First-principles data

compound  space group  case  functional  result
ordered NiGe<sub>0.25</sub>Si<sub>0.75</sub>  P2<sub>1</sub>/m, No. 11  -  DFT-r2SCAN  formation energy -0.41 eV/atom
Mn5B6  Cmmm  (101) surface  DFT-r2SCAN  work function 4.81 eV